DFT results

Calculations on a neutral zirconium monovacancy in ZrPd₂Si₂ in Cmc2₁ (30-atom cell) with r2SCAN yield a mean outward shift of the defect site's first shell of neighbours of -0.015 Å and a largest shift of a host atom of 0.087 Å. Calculations on a neutral gallium monovacancy (4-fold site) in La₂CuZn₄Ga₃ in P4̄m2 (30-atom cell) with r2SCAN yield a mean outward shift of the defect site's first shell of neighbours of -0.213 Å and a largest shift of a host atom of 0.297 Å. Calculations on a neutral zinc antisite on the aluminum site in BaZn₂Al in R3̄m (32-atom cell) with r2SCAN yield a mean outward shift of the defect site's first shell of neighbours of -0.046 Å and a largest shift of a host atom of 0.072 Å. With r²SCAN+rVV10, we obtain for a neutral sulfur monovacancy (site 1 of 8) in NbW₂SnS₈ in P3m1 (36-atom cell) a mean outward shift of the defect site's first shell of neighbours of 0.011 Å and a largest shift of a host atom of 0.117 Å.